Simulation summary

| Formula | Space group | Case | Functional | Density of states within about 0.2 eV of the Fermi level [states/eV per atom] |
|---|---|---|---|---|
| Zr2WTaSi4 | Pmmm | at 2.5 GPa | GGA-PBE | 0.566 |